When Cu2LiBa (R3m) is calculated with r2SCAN+D3(BJ), the mean atomic volume is 22.6 Å^3/atom.
We ran vdW-DF-cx on NbNi5 (P-62m) and found that its mean atomic volume is 11.5 Å^3/atom.